Computed values

polar orthorhombic (Pca21) HfO2 with Si on 3.12% of the cation sites and Ti on 3.12% of the cation sites, stress-free, one quasi-random Hf30SiTiO64 cell by r2SCAN meta-GGA (remark: not checked against measurements) => lattice constant a 5.274 Å, cell parameter b 5.009 Å, lattice constant c 5.040 Å
sphalerite-structure AlN:(B,Lu) with 8.33 at.% B and 8.33 at.% Lu relative to all cations, zero pressure, one Al40B4Lu4N48 SQS by r2SCAN meta-GGA (remark: not checked against measurements) => lattice constant a 4.373 Å
wurtzite Al0.67Sc0.33N:Zn (12.5% of cation sites) with compensating N vacancies (4.17% of N sites), zero pressure, one Al26Sc16Zn6N46 SQS by GGA-PBEsol (remark: not checked against measurements) => lattice constant a 3.316 Å, lattice constant c 4.924 Å
polar orthorhombic (Pca21) ZrO2 with Si on 6.25% of the cation sites, (001) film at -3% biaxial strain, one quasi-random Zr30Si2O64 cell by GGA-PBEsol (remark: not checked against measurements) => lattice constant a 5.131 Å, cell parameter b 4.887 Å, lattice constant c 5.158 Å